Calculated properties

r2SCAN+rVV10 gives BaSr5As4 [C2/m] a bulk over shear modulus of 1.96, a longitudinal sound speed of 3.65 km/s, a transverse sound speed of 2.01 km/s, a mean sound speed of 2.24 km/s, a Debye temperature of 208 K and a minimum lattice thermal conductivity of 0.41 W/(m K). DFT (r2SCAN) predicts that Ca$_2$CuPd$_4$Sb$_3$ [P-4m2, No. 115] has a states at the Fermi level per eV per atom of its element (Ca 3d) of 0.32, a states at the Fermi level per eV per atom of its element (Pd 4d) of 0.32, a states at the Fermi level per eV per atom of its element (Cu 3d) of 0.12, a states at the Fermi level per eV per atom of its element (Sb 5s) of 0.037 and a states at the Fermi level per eV per atom of its element (Sb 5p) of 0.57. r2SCAN+rVV10 predicts that CaIn2Bi5 [I4/mmm] has a plasma frequency of 5.99 eV, a rms Fermi velocity of 8.56 ×10⁵ m/s, a resistivity times mean free path of 12.5 ×10⁻¹⁶ Ω m², a lowest plasma frequency of 5.79 eV, a highest plasma frequency of 6.39 eV and a resistivity times mean free path along best axis of 10.8 ×10⁻¹⁶ Ω m². r2SCAN+rVV10 gives CsRb2Ge2Br7 [C2/m] a formation energy of -1.33 eV/atom. DFT (r2SCAN) gives Ag$_4$HfZn$_5$ [P4/mmm, No. 123] a states at Fermi level with spin-orbit coupling of 0.33 per eV per atom. DFT (r2SCAN) gives K3OsH7 [Fmm2] an electron density of states mass of 0.83 m_e, an effective density of conduction states at 300 K of 1.9e+19 per cm³, a distance to the next conduction band of 0.38 eV, a hole mass of 16 m_e, a hole density of states mass of 22 m_e and an effective density of valence states at 300 K of 2.5e+21 per cm³. r2SCAN+rVV10 shifted to the HSE06 gap predicts that C$_{15}$H$_{12}$N$_2$O$_2$ [P2$_1$, No. 4] has a refractive index at 589 nm (nearly perpendicular to the bc plane) of 1.61, a refractive index at 589 nm (at 10° from c) of 2.02 and a refractive index at 589 nm (along b) of 2.18. r2SCAN+U gives Ni3OF5 [Amm2] a computed band gap of 1.12 eV.